Computed values

According to HSE06@PBE, Li₂ZrWO₆ (No. 146) ((0001) plane strained biaxially by -1.5%) has a computed lowest direct band-gap energy E_dir of 5.024 eV.